Simulation summary

compound; system; theory; remark; modification-induced vacuum level shift, measured against the potential deep inside the slab [eV]
Ge(111), with one Cl on each top Ge atom, after adsorbing 1.6 Cl per nm²; 1.25 nm² cell; r2SCAN+rVV10; "a rebuilt layer, which a real surface needn't reach; this method missed its lab check on level shifts"; 0.16